Task: estimate the DFT-PBEsol result for an Al substitutional on Si (AlSi) (site 1 of 4) in Ge₂Si (Pmm2) (1 in 16).
Answer: substitution energy 0.36 eV

Q: What does DFT-PBEsol give for a Mg substitutional on Sc (MgSc) in Sc₂C (P-3m1) (1 in 18)?
A: The substitution energy is 1.00 eV.

Task: estimate the DFT-r2SCAN result for an Au substitutional on Co (AuCo) in FeCoHfSi₂ (I-4m2) (1 in 5).
Answer: substitution energy 1.58 eV

Q: What does DFT-HSE06 give for In substituting for Ge (next to 2 Ir and 2 Ni) in La2Ni3IrGe4 (Cmm2) (1 in 12)?
A: The substitution energy is 0.86 eV.

Q: What does rVV10 give for a Ru substitutional on Os (RuOs) (site 2 of 2) in OsSi₂ (Cmce) (1 in 8) (remark: doubtful: it includes the strain energy of another functional's geometry)?
A: The substitution energy is -0.23 eV.

Task: estimate the SevenNet-0 (machine-learned potential) result for a Be substitutional on Al (BeAl) (site 3 of 4) in Al₄PAs₃ (Pmn2₁) (1 in 16).
Answer: substitution energy 0.75 eV

Task: estimate the HSE06+D3(BJ) result for a Ga substitutional on In (GaIn) (site 7 of 8) in In₈Te₃Se₃S₂ (Pm) (1 in 16) (remark: doubtful: it includes the strain energy of another functional's geometry).
Answer: substitution energy 0.07 eV

Task: estimate the DFT-HSE06 result for a Sn substitutional on Bi (SnBi) in Sr₂LuBiO₆ (R-3) (1 in 4) (remark: doubtful: it includes the strain energy of another functional's geometry).
Answer: substitution energy -0.15 eV

Q: What does SevenNet-l3i5+D3(BJ) (machine-learned potential) give for Rb substituting for Ba (4-fold site) in Ba3YSb3 (C2/c) (1 in 12)?
A: The substitution energy is 1.26 eV.

Q: What does SCAN+rVV10 give for a Sb substitutional on Ti (SbTi) in gamma-TiAl (1 in 16) (remark: doubtful: it includes the strain energy of another functional's geometry)?
A: The substitution energy is 0.85 eV.

Task: estimate the DFT-PBEsol result for Ag substituting for Ni in RuPt2NiAl4 (I4/mmm) (1 in 4).
Answer: substitution energy 1.11 eV

Q: What does r2SCAN+rVV10 give for a Ge substitutional on Si (GeSi) (4-fold site) in La₂Pt₄AlSi₃ (C222) (1 in 9) (remark: doubtful: it includes the strain energy of another functional's geometry)?
A: The substitution energy is 0.24 eV.

Task: estimate the optB88-vdW result for Ca substituting for Bi (site 2 of 2) in Bi3Se4 (R-3m) (1 in 12) (remark: doubtful: it includes the strain energy of another functional's geometry).
Answer: substitution energy -3.76 eV

Task: estimate the DFT-r2SCAN result for a Hf substitutional on Y (HfY) in Y₂Sc₆O (Fm-3m) (1 in 8).
Answer: substitution energy -0.12 eV

Q: What does DFT-HSE06 give for a Cd substitutional on Ag (CdAg) in BaAgSb (P6₃/mmc) (1 in 8) (remark: doubtful: it includes the strain energy of another functional's geometry)?
A: The substitution energy is 0.78 eV.

Task: estimate the r2SCAN+rVV10 result for a Si substitutional on P (SiP) in chalcopyrite ZnSnP₂ (I-42d) (1 in 16) (remark: doubtful: it includes the strain energy of another functional's geometry).
Answer: substitution energy 1.64 eV

Q: What does DFT (LDA) give for a S substitutional on P (SP) in Al₅PSb₄ (Cm) (1 in 5) (remark: doubtful: it includes the strain energy of another functional's geometry)?
A: The substitution energy is -0.04 eV.

Task: estimate the DFT-PBEsol result for a vanadium substitutional on Ti (site 3 of 3) in Cr₂Ti₃CN₄ (R3m) (1 in 12).
Answer: substitution energy 1.23 eV

Q: What does GAM give for a Zn substitutional on Cu (ZnCu) in CuInSiTe₄ (I-4) (1 in 5) (remark: doubtful: it includes the strain energy of another functional's geometry)?
A: The substitution energy is 0.07 eV.

Q: What does DFT-PBEsol give for Hf substituting for Nb (site 2 of 2) in Ta2Nb2TiC5 (R3m) (1 in 8)?
A: The substitution energy is -0.68 eV.

Q: What does DFT-HSE06 give for an As substitutional on P (AsP) (site 2 of 2) in Y₆P₃TeSe₂ (P-1) (1 in 9)?
A: The substitution energy is 0.21 eV.

Task: estimate the DFT-PBEsol result for Ti substituting for V in V2Ru3 (I4/mmm) (1 in 10).
Answer: substitution energy -0.75 eV

Q: What does SevenNet-l3i5 (machine-learned potential) give for a Co substitutional on Cu (CoCu) (next to 8 Cu and 4 Pt) in Pt₂AuCu₅ (I4/mmm) (1 in 20)?
A: The substitution energy is 0.68 eV.

Q: What does PET-OMat-S (machine-learned potential) give for Ti substituting for Ta (next to 8 Ta) in Ta8Pt (Fmmm) (1 in 32)?
A: The substitution energy is 0.09 eV.

Q: What does DFT-PBEsol give for a C substitutional on N (CN) (site 4 of 4) in TaNb₂N₃ (Imm2) (1 in 12)?
A: The substitution energy is 1.86 eV.

Q: What does DFT-r2SCAN give for a Ga substitutional on Al (GaAl) in TiMo₅Al₂ (R-3m) (1 in 8)?
A: The substitution energy is 0.25 eV.

Task: estimate the DFT-r2SCAN result for Ni substituting for Co (next to 6 Co, 2 Ge and 3 Si) in Co7Ge3Si (P3m1) (1 in 21) (remark: doubtful: the cells may differ in a second way, such as a distortion that only some of them made, so their differences needn't come from the stated change).
Answer: substitution energy -0.53 eV

Task: estimate the PET-MAD-S 1.6+D3(BJ) (machine-learned potential) result for a Zn substitutional on Al (ZnAl) in Cu₂TlAlSe₄ (I-4) (1 in 4).
Answer: substitution energy 0.71 eV

Task: estimate the DFT-PBEsol result for a Re substitutional on Mg (ReMg) in rocksalt MgO (1 in 27).
Answer: substitution energy 7.74 eV

Q: What does DFT-HSE06 give for Te substituting for As in Cd2Ge2P3As (C2) (1 in 4) (remark: doubtful: it includes the strain energy of another functional's geometry)?
A: The substitution energy is 1.13 eV.

Task: estimate the PET-MAD-S 1.6 (machine-learned potential) result for a Te substitutional on Se (TeSe) (4-fold site) in Sn₂HgSe₃ (C2/c) (1 in 12).
Answer: substitution energy 0.35 eV

Q: What does LAK give for a Bi substitutional on Sn (BiSn) in MgSnF₆ (R-3) (1 in 4) (remark: doubtful: it includes the strain energy of another functional's geometry)?
A: The substitution energy is 3.69 eV.